{"formula": "Pd6CuIn intermetallic", "sg": "#123", "case": "Pt-on-Pd substitution (Pt_Pd) (next to 2 Cu, 2 In and 8 Pd), 1 out of 24", "xc": "HSE06 hybrid DFT", "electronic DOS in a window of about ±0.4 eV centered on the Fermi energy [states/eV per atom]": 0.636}
{"formula": "Ru5Co", "sg": "P-3m1", "case": "Ag substituting for Ru (site 5 of 5), 2.5% Ag", "xc": "DFT (PBEsol)", "electronic DOS in a window of about ±0.4 eV centered on the Fermi energy [states/eV per atom]": 0.958, "spin polarization around the Fermi energy [%]": -3.96, "highest spin moment of any atom [Bohr magnetons]": 1.178}
{"formula": "CoAl3 intermetallic", "sg": "#136", "xc": "DFT (PBEsol)", "electronic DOS in a window of about ±0.4 eV centered on the Fermi energy [states/eV per atom]": 0.307}
{"formula": "FeIr2Zn intermetallic", "sg": "#123", "case": "Al-on-Zn substitution (Al_Zn), 1 out of 8", "xc": "DFT (PBEsol)", "electronic DOS in a window of about ±0.4 eV centered on the Fermi energy [states/eV per atom]": 0.888, "spin polarization around the Fermi energy [%]": 0.68, "total spin moment ms of the cell [Bohr magnetons]": 0.488, "highest spin moment of any atom [Bohr magnetons]": 2.380}
{"formula": "γ-TiAl", "sg": "P4/mmm", "xc": "OFR2", "electronic DOS in a window of about ±0.4 eV centered on the Fermi energy [states/eV per atom]": 0.854}
{"formula": "Li6Zn5Sn intermetallic", "sg": "#71", "xc": "r2SCAN meta-GGA", "electronic DOS in a window of about ±0.4 eV centered on the Fermi energy [states/eV per atom]": 0.248, "shear modulus (VRH average) [GPa]": 27.13, "Hill-averaged Young's modulus [GPa]": 65.90, "ω_max(Γ) of the simulation cell [cm⁻¹]": 399.3, "Poisson's ratio νH in the Hill approximation": 0.214, "polycrystalline longitudinal elastic wave velocity vl [km/s]": 4.104}
{"formula": "Nb5WC2N4", "sg": "Imm2", "case": "neutral Nb vacancy (site 3 of 3), 24-atom cell", "xc": "BEEF-vdW", "electronic DOS in a window of about ±0.4 eV centered on the Fermi energy [states/eV per atom]": 0.383}
{"formula": "Cu2ReCo3Si3", "sg": "Amm2", "xc": "r2SCAN meta-GGA", "electronic DOS in a window of about ±0.4 eV centered on the Fermi energy [states/eV per atom]": 0.564}